Computed values

crystal; symmetry; case; method; remark; result
Ta₅Ga₃; I4/mcm; -; DFT-PBEsol; -; mean atomic volume 16.3 Å3/atom
Ti₅Te₄; I4/m; point defect S_Te, 1 of 12 replaced; hybrid DFT (HSE06); -; mean density of states in a window of roughly ±0.4 eV centred on EF 0.596 states/eV per atom
Co3Si; -; (100) film, about 8 Å thick, with Rh for the outermost Co; HSE12s; doubtful; workfunction 4.78 eV
FeCoPt₄Ni₂(100); I4/mmm; t_film = 9.5 Å; hybrid DFT (HSE06); doubtful; workfunction 4.71 eV
Cd₂Zn₃Se₂Te₃(010); Cm; t_film = 4.3 Å; N12-SX; -; calculated direct band gap 3.025 eV
Ca₆Pd₅Ag(010); Cmmm; t_film = 7.4 Å; SevenNet-0 (machine-learned potential); -; specific surface energy 0.54 J/m²
Hf5Ta2C7; P-1; neutral Ta-on-Hf antisite (site 2 of 3), 28-atom cell; optB88-vdW; -; mean density of states in a window of roughly ±0.4 eV centred on EF 0.226 states/eV per atom
Cu₅Sb(010); C2/m; t_film = 7.5 Å; DFT (r2SCAN); -; "mean NN distance 2.490 angstrom; film thickness t from the outermost nuclear positions 6.239 angstrom; shortest interatomic contact 2.442 angstrom"
Mo₆PtNi; P4/mmm; vanadium on the Mo site (next to 8 Mo and 4 Ni), 1 of 24 replaced; DFT-PBEsol; -; mean density of states in a window of roughly ±0.4 eV centred on EF 0.917 states/eV per atom
beryllium diphosphide; C2/c; point defect Al_P (site 1 of 5), 1 of 16 replaced; hybrid DFT (HSE06); doubtful: it includes the strain energy of another functional's geometry; energy of substitution 2.46 eV
Pd₃TlH; Pm-3m; neutral point defect Va_H, 40-atom supercell, elemental reference states; hybrid DFT (HSE06); doubtful: it includes the strain energy of another functional's geometry; energy of formation 0.64 eV
Y₆Co₂Zn; Immm; point defect Ta_Y (13-fold site), 1 of 24 replaced; hybrid DFT (HSE06); -; energy of substitution 1.19 eV
TlCr5S8; C2/m; neutral Cr vacancy (site 3 of 3), 28-atom cell, from the pure elements; SCAN+rVV10; "not the ground state; doubtful: it includes the strain energy of another functional's geometry"; energy of formation 4.43 eV
ScHf₃N₂; P-3m1; neutral point defect Sc_Hf, periodic cell with 36 atoms; SG4; -; mean density of states in a window of roughly ±0.4 eV centred on EF 0.716 states/eV per atom
Hf4AuZnC2; P-6m2; (11-20) surface, 8.1 Å film; vdW-DF3-opt2; -; mean density of states in a window of roughly ±0.2 eV centred on EF 0.607 states/eV per atom
V₄NiGa(100); Cmmm; t_film = 5.9 Å; DFT-PBEsol; -; specific surface energy 2.57 J/m²